DFT (r2SCAN) gives ZrCaB4 (space group P6/mmm) (remark: doubtful: two programs disagree under PBEsol) a ρ_ph(300 K) along c of 22.64 uOhm cm.
DFT-PBEsol predicts that BaMgCu (space group P4/nmm) (remark: doubtful) has a ρ_ph(300 K) along c of 48.52 uOhm cm.
DFT-PBEsol predicts that AgSrP (space group P-6m2) (remark: doubtful) has a ρ_ph(300 K) along c of 129.7 uOhm cm, a λ of 0.254 and an electronic mean free path at T = 300 K of 6.801 nm.
DFT (r2SCAN) gives AlB2-type HfB2 (space group P6/mmm) (remark: doubtful: two programs disagree under PBEsol) a ρ_ph(300 K) along c of 5.696 uOhm cm. As measured, HfB2 (P6/mmm) has a resistivity of 10 μΩ cm.
DFT-PBEsol gives In2MoTi3 (space group P4/mmm) (remark: doubtful) a ρ_ph(300 K) along c of 111.7 uOhm cm.
DFT-PBEsol gives Au2Nb (space group P6/mmm) a ρ_ph(300 K) along c of 7.913 uOhm cm, a λ of 0.221 and an electronic mean free path at T = 300 K of 12.09 nm.
DFT-PBEsol gives PtB (space group P4/nmm) a ρ_ph(300 K) along c of 28.28 uOhm cm and a λ of 0.647.